Computed values

[RPBE ΔSCF on r2SCAN+rVV10 geometries] bare, unpassivated NiSi(010) (space group No. 62, Pnma setting, b shortest), O atom (bonded to H and O, and to Si of the surface) of intact adsorbed H2O2, coverage 0.89 per nm² (remark: its lab check passed, but had no case like this; the thin slab distorts; the surface is metastable, as it has a lower form; at best metastable, as a reacted form is lower): O 1s XPS peak position on a Fermi-referenced binding-energy scale calibrated with one measured line = 533.49 eV
[PBEsol ΔSCF on r2SCAN+rVV10 geometries] pristine Cu(111), O atom (bonded to 2 O) of intact adsorbed O3, coverage 1.14 per nm² (remark: at best metastable, as a reacted form is lower): O 1s XPS peak position on a Fermi-referenced binding-energy scale calibrated with one measured line = 532.35 eV